Relaxed structures from a DFT study of the etch step (*Ge)SiCl3 + HF(g) → *GeH + SiCl3F(g) (HF breaking the last Si-Ge back bond) on Ge(111), with one H on each top Ge atom

They can include metastable forms, forms that only their symmetry keeps from distorting, and reference structures, such as a clean host or a free molecule. Many lattices were held, and may come from another functional. Learned potentials proposed many of the starting structures, and made any amorphous part.

A slab (3 Cl, 1 F, 54 Ge, 18 H and 1 Si atoms), relaxed in r2SCAN+rVV10 with the first 27 atoms held:
77
Lattice="11.9997 0 0 -5.9999 10.3921 0 0 0 27.5" pbc="T T F"
H 0 0 6
H 4 0 6
H 8 0 6
H -2 3.464 6
H 2 3.464 6
H 6 3.464 6
H -4 6.928 6
H 0 6.928 6
H 4 6.928 6
Ge 0 0 7.541
Ge 4 0 7.541
Ge 8 0 7.541
Ge -2 3.464 7.541
Ge 2 3.464 7.541
Ge 6 3.464 7.541
Ge -4 6.928 7.541
Ge 0 6.928 7.541
Ge 4 6.928 7.541
Ge 0 2.309 8.358
Ge 4 2.309 8.358
Ge 8 2.309 8.358
Ge -2 5.773 8.358
Ge 2 5.773 8.358
Ge 6 5.773 8.358
Ge -4 9.237 8.358
Ge 0 9.237 8.358
Ge 4 9.237 8.358
Ge 0.001 2.314 10.795
Ge 4 2.314 10.791
Ge 8.003 2.309 10.789
Ge -1.994 5.773 10.795
Ge 2 5.774 10.804
Ge 6.002 5.777 10.803
Ge -3.997 9.238 10.792
Ge 0.005 9.239 10.79
Ge 4.007 9.237 10.803
Ge 2.003 1.155 11.6
Ge 6 1.157 11.594
Ge 10.004 1.156 11.612
Ge 0.003 4.62 11.633
Ge 4.003 4.621 11.628
Ge 8.005 4.616 11.606
Ge -1.994 8.085 11.6
Ge 2.005 8.085 11.624
Ge 6.009 8.084 11.636
Ge 2.007 1.147 14.035
Ge 5.991 1.152 14.028
Ge 8.009 4.613 14.045
Ge -1.989 8.089 14.035
Ge 10.006 1.156 14.055
Ge 0.006 4.619 14.081
Ge 4.003 4.601 14.082
Ge 1.99 8.098 14.076
Ge 6.033 8.098 14.094
Ge 7.992 0.026 14.836
Ge 6.019 3.449 14.838
Ge -3.961 6.914 14.836
Ge 4.01 6.933 14.826
Ge -1.997 10.39 14.839
Ge 0.01 0.023 14.859
Ge 1.999 3.439 14.851
Ge -1.997 3.461 14.852
Ge -0.006 6.932 14.854
H 4.011 -0.001 16.386
H 0.039 0.072 16.399
H 7.944 0.061 16.38
H 2.002 3.374 16.395
H 6.032 3.405 16.385
H 9.99 3.454 16.402
H -3.868 6.884 16.375
H -0.045 6.962 16.4
Si 3.987 6.954 17.199
Cl 2.422 5.899 17.984
Cl 5.714 6.109 17.98
F -4.571 8.857 17.982
Cl 3.913 8.85 17.961
H 6.934 8.074 18.064

A slab (3 Cl, 1 F, 54 Ge, 18 H and 1 Si atoms), relaxed in r2SCAN+rVV10 with the first 27 atoms held:
77
Lattice="11.9997 0 0 -5.9999 10.3921 0 0 0 27.5" pbc="T T F"
H 0 0 6
H 4 0 6
H 8 0 6
H -2 3.464 6
H 2 3.464 6
H 6 3.464 6
H -4 6.928 6
H 0 6.928 6
H 4 6.928 6
Ge 0 0 7.541
Ge 4 0 7.541
Ge 8 0 7.541
Ge -2 3.464 7.541
Ge 2 3.464 7.541
Ge 6 3.464 7.541
Ge -4 6.928 7.541
Ge 0 6.928 7.541
Ge 4 6.928 7.541
Ge 0 2.309 8.358
Ge 4 2.309 8.358
Ge 8 2.309 8.358
Ge -2 5.773 8.358
Ge 2 5.773 8.358
Ge 6 5.773 8.358
Ge -4 9.237 8.358
Ge 0 9.237 8.358
Ge 4 9.237 8.358
Ge 0.001 2.309 10.795
Ge 4.002 2.31 10.796
Ge 8.002 2.309 10.794
Ge -1.999 5.77 10.795
Ge 2.003 5.767 10.798
Ge 6.002 5.768 10.798
Ge -3.996 9.235 10.794
Ge 0.003 9.235 10.791
Ge 4.004 9.236 10.795
Ge 2.003 1.152 11.609
Ge 6.004 1.151 11.606
Ge 10.003 1.153 11.612
Ge 0.002 4.616 11.62
Ge 4.004 4.616 11.629
Ge 8.003 4.616 11.62
Ge -1.993 8.08 11.607
Ge 2.004 8.078 11.605
Ge 6.005 8.078 11.612
Ge 6.004 1.149 14.046
Ge -1.991 8.079 14.047
Ge 2.006 8.078 14.046
Ge 2.006 1.146 14.051
Ge 10.004 1.152 14.055
Ge 0.001 4.613 14.063
Ge 4.004 4.613 14.079
Ge 8.002 4.615 14.067
Ge 6.01 8.077 14.056
Ge 1.999 3.451 14.845
Ge -3.983 6.927 14.843
Ge 0.009 6.924 14.842
Ge 4.006 6.93 14.835
Ge -5.995 10.386 14.839
Ge -1.991 10.386 14.839
Ge 2.005 10.386 14.834
Ge 6.007 3.448 14.852
Ge -1.997 3.458 14.852
H 1.981 3.428 16.394
H 6.014 3.402 16.399
H -1.994 3.452 16.402
H -3.946 6.949 16.388
H 0.012 6.932 16.393
H 3.987 6.966 16.376
H -5.991 10.387 16.39
H -1.987 10.387 16.39
H 2.006 10.378 16.385
F 6.19 5.749 17.824
Cl 3.578 4.737 18.649
Si 5.22 5.828 19.064
Cl 4.747 7.761 19.367
Cl 6.19 5.074 20.658

A slab (3 Cl, 1 F, 54 Ge, 18 H and 1 Si atoms), relaxed in r2SCAN+rVV10 with the first 27 atoms held:
77
Lattice="11.9997 0 0 -5.9999 10.3921 0 0 0 27.5" pbc="T T F"
H 0 0 6
H 4 0 6
H 8 0 6
H -2 3.464 6
H 2 3.464 6
H 6 3.464 6
H -4 6.928 6
H 0 6.928 6
H 4 6.928 6
Ge 0 0 7.541
Ge 4 0 7.541
Ge 8 0 7.541
Ge -2 3.464 7.541
Ge 2 3.464 7.541
Ge 6 3.464 7.541
Ge -4 6.928 7.541
Ge 0 6.928 7.541
Ge 4 6.928 7.541
Ge 0 2.309 8.358
Ge 4 2.309 8.358
Ge 8 2.309 8.358
Ge -2 5.773 8.358
Ge 2 5.773 8.358
Ge 6 5.773 8.358
Ge -4 9.237 8.358
Ge 0 9.237 8.358
Ge 4 9.237 8.358
Ge 0 2.307 10.789
Ge 4.002 2.314 10.79
Ge 8.002 2.31 10.793
Ge -2 5.771 10.793
Ge 2 5.778 10.801
Ge 6.003 5.775 10.801
Ge -4.003 9.236 10.791
Ge 0.003 9.235 10.792
Ge 3.998 9.235 10.804
Ge 2.005 1.154 11.594
Ge 6 1.152 11.595
Ge 10.003 1.153 11.615
Ge 0.002 4.614 11.606
Ge 4.002 4.623 11.621
Ge 8.003 4.617 11.619
Ge -1.999 8.083 11.597
Ge 2 8.083 11.641
Ge 6.001 8.082 11.629
Ge 6.003 1.148 14.027
Ge 2.017 1.152 14.026
Ge 0.002 4.612 14.045
Ge -2.001 8.088 14.031
Ge 10.004 1.15 14.057
Ge 4.006 4.599 14.074
Ge 8.008 4.616 14.064
Ge 1.978 8.096 14.099
Ge 6.021 8.093 14.081
Ge 0.022 0.021 14.841
Ge 1.996 3.448 14.84
Ge 6.017 3.441 14.84
Ge -1.99 3.457 14.843
Ge -0.028 6.913 14.836
Ge 4.002 6.927 14.829
Ge -1.989 10.39 14.83
Ge 7.997 0.023 14.859
Ge -3.977 6.925 14.851
H 0.079 0.064 16.385
H 7.974 0.08 16.399
H 1.99 3.404 16.387
H 6.026 3.376 16.384
H -1.979 3.459 16.393
H -3.929 6.943 16.397
H -0.118 6.88 16.376
H -1.99 10.391 16.377
Si 4.027 6.955 17.204
Cl 5.581 5.893 17.999
Cl 2.295 6.127 17.996
F 0.571 8.862 17.971
Cl 4.116 8.855 17.956
H 1.069 8.082 18.07

A slab (3 Cl, 1 F, 54 Ge, 18 H and 1 Si atoms), relaxed in r2SCAN+rVV10 with the first 27 atoms held:
77
Lattice="11.9997 0 0 -5.9999 10.3921 0 0 0 27.5" pbc="T T F"
H 0 0 6
H 4 0 6
H 8 0 6
H -2 3.464 6
H 2 3.464 6
H 6 3.464 6
H -4 6.928 6
H 0 6.928 6
H 4 6.928 6
Ge 0 0 7.541
Ge 4 0 7.541
Ge 8 0 7.541
Ge -2 3.464 7.541
Ge 2 3.464 7.541
Ge 6 3.464 7.541
Ge -4 6.928 7.541
Ge 0 6.928 7.541
Ge 4 6.928 7.541
Ge 0 2.309 8.358
Ge 4 2.309 8.358
Ge 8 2.309 8.358
Ge -2 5.773 8.358
Ge 2 5.773 8.358
Ge 6 5.773 8.358
Ge -4 9.237 8.358
Ge 0 9.237 8.358
Ge 4 9.237 8.358
Ge 0 2.312 10.795
Ge 3.996 2.314 10.791
Ge 7.999 2.307 10.787
Ge -1.997 5.769 10.794
Ge 2.001 5.777 10.802
Ge 5.997 5.775 10.802
Ge -4.002 9.237 10.793
Ge 0.006 9.235 10.79
Ge 4.003 9.236 10.802
Ge 2.001 1.153 11.603
Ge 5.997 1.153 11.589
Ge 10 1.155 11.609
Ge 0.004 4.619 11.624
Ge 3.999 4.62 11.629
Ge 8 4.613 11.602
Ge -1.996 8.082 11.596
Ge 2.005 8.082 11.631
Ge 6.005 8.082 11.636
Ge 2.005 1.148 14.039
Ge 5.989 1.148 14.02
Ge 10 1.151 14.049
Ge 8.002 4.592 14.042
Ge -1.983 8.094 14.032
Ge 0.004 4.616 14.071
Ge 4.001 4.602 14.083
Ge 1.991 8.093 14.084
Ge 6.013 8.098 14.094
Ge 4.002 0.001 14.842
Ge 7.987 0.022 14.837
Ge 6.008 3.439 14.843
Ge -1.995 3.455 14.846
Ge -3.968 6.907 14.795
Ge 4.004 6.926 14.847
Ge 0.006 0.026 14.857
Ge 1.997 3.442 14.855
Ge -0.009 6.925 14.856
H 4.035 0.006 16.386
H 0.014 0.089 16.395
H 7.941 0.064 16.382
H 1.992 3.383 16.399
H 6.032 3.387 16.388
H 9.992 3.451 16.395
H -3.879 6.829 16.35
H -0.056 6.948 16.402
Si 4.024 6.949 17.221
H -4.171 8.188 17.328
F -4.136 9.076 17.606
Cl 2.429 5.936 18.003
Cl 5.726 6.064 17.957
Cl 3.972 8.854 17.958

A slab (3 Cl, 1 F, 54 Ge, 18 H and 1 Si atoms), relaxed in r2SCAN+rVV10 with the first 27 atoms held:
77
Lattice="11.9997 0 0 -5.9999 10.3921 0 0 0 27.5" pbc="T T F"
H 0 0 6
H 4 0 6
H 8 0 6
H -2 3.464 6
H 2 3.464 6
H 6 3.464 6
H -4 6.928 6
H 0 6.928 6
H 4 6.928 6
Ge 0 0 7.541
Ge 4 0 7.541
Ge 8 0 7.541
Ge -2 3.464 7.541
Ge 2 3.464 7.541
Ge 6 3.464 7.541
Ge -4 6.928 7.541
Ge 0 6.928 7.541
Ge 4 6.928 7.541
Ge 0 2.309 8.358
Ge 4 2.309 8.358
Ge 8 2.309 8.358
Ge -2 5.773 8.358
Ge 2 5.773 8.358
Ge 6 5.773 8.358
Ge -4 9.237 8.358
Ge 0 9.237 8.358
Ge 4 9.237 8.358
Ge 0.007 2.307 10.792
Ge 4.001 2.316 10.796
Ge 8.004 2.308 10.78
Ge -1.998 5.778 10.791
Ge 2.001 5.776 10.8
Ge 5.997 5.778 10.799
Ge -4.001 9.242 10.8
Ge 0.001 9.232 10.796
Ge 3.999 9.231 10.801
Ge 2.008 1.158 11.624
Ge 6.006 1.154 11.586
Ge 10.002 1.154 11.595
Ge 0.001 4.616 11.601
Ge 4.001 4.625 11.635
Ge 8.003 4.615 11.588
Ge -2.003 8.086 11.621
Ge 2.002 8.08 11.639
Ge 6.002 8.084 11.637
Ge 6.006 1.149 14.012
Ge 10.002 1.155 14.026
Ge 0.001 4.613 14.039
Ge 8.009 4.609 14.019
Ge 2.019 1.157 14.068
Ge 4.01 4.606 14.093
Ge -2.004 8.094 14.065
Ge 1.985 8.085 14.096
Ge 6.02 8.095 14.095
Ge 0.001 0.031 14.839
Ge 8.005 0.019 14.835
Ge 6.031 3.442 14.827
Ge -1.996 3.458 14.821
Ge -0.024 6.911 14.843
Ge 8.015 6.898 14.842
Ge 4.028 0.012 14.852
Ge 1.991 3.464 14.858
Ge 4.01 6.933 14.864
H -0.055 0.103 16.381
H 4.129 0.065 16.388
H 8.004 0.065 16.383
H 6.094 3.392 16.37
H 1.958 3.454 16.404
H 9.998 3.456 16.37
H 8.022 6.795 16.386
H -0.085 6.873 16.386
Si 3.957 6.906 17.26
F -3.836 9.266 17.295
H -4.626 8.799 17.457
Cl 4.228 5.029 18.025
Cl 2.192 7.619 18.007
Cl 5.403 8.088 18.172

A slab (3 Cl, 1 F, 54 Ge, 18 H and 1 Si atoms), relaxed in r2SCAN+rVV10 with the first 27 atoms held:
77
Lattice="11.9997 0 0 -5.9999 10.3921 0 0 0 27.5" pbc="T T F"
H 0 0 6
H 4 0 6
H 8 0 6
H -2 3.464 6
H 2 3.464 6
H 6 3.464 6
H -4 6.928 6
H 0 6.928 6
H 4 6.928 6
Ge 0 0 7.541
Ge 4 0 7.541
Ge 8 0 7.541
Ge -2 3.464 7.541
Ge 2 3.464 7.541
Ge 6 3.464 7.541
Ge -4 6.928 7.541
Ge 0 6.928 7.541
Ge 4 6.928 7.541
Ge 0 2.309 8.358
Ge 4 2.309 8.358
Ge 8 2.309 8.358
Ge -2 5.773 8.358
Ge 2 5.773 8.358
Ge 6 5.773 8.358
Ge -4 9.237 8.358
Ge 0 9.237 8.358
Ge 4 9.237 8.358
Ge -0.002 2.312 10.794
Ge 4.002 2.311 10.79
Ge 8 2.309 10.79
Ge -1.996 5.77 10.794
Ge 2.001 5.772 10.803
Ge 6.003 5.776 10.803
Ge -3.999 9.237 10.792
Ge 0.006 9.231 10.791
Ge 4.005 9.234 10.803
Ge 6.001 1.148 11.592
Ge 2.004 1.155 11.595
Ge 9.998 1.154 11.609
Ge 0.004 4.617 11.628
Ge 4.005 4.618 11.625
Ge 8.005 4.615 11.613
Ge -1.997 8.081 11.597
Ge 2.007 8.079 11.63
Ge 6.007 8.083 11.637
Ge 5.994 1.141 14.025
Ge 2.012 1.156 14.029
Ge 9.998 1.158 14.048
Ge -2 8.084 14.032
Ge 0.004 4.616 14.075
Ge 4.01 4.597 14.077
Ge 8.005 4.617 14.055
Ge 1.989 8.087 14.084
Ge 6.034 8.097 14.093
Ge 0.011 0.032 14.833
Ge 7.995 0.014 14.843
Ge 6.02 3.435 14.836
Ge 4.014 6.927 14.829
Ge -2 10.386 14.831
Ge 2.001 3.447 14.853
Ge -1.999 3.461 14.85
Ge -3.968 6.918 14.857
Ge -0.017 6.929 14.851
H 7.963 0.044 16.39
H 0.035 0.124 16.372
H 2.004 3.388 16.399
H 6.032 3.365 16.38
H 9.997 3.45 16.4
H -3.903 6.913 16.396
H -0.073 6.955 16.396
H -1.994 10.387 16.378
Si 4.042 6.888 17.203
Cl 5.659 5.88 17.949
Cl 2.358 6.05 18
Cl 4.172 8.803 17.994
F -4.58 8.957 17.989
H 6.496 8.885 18.077
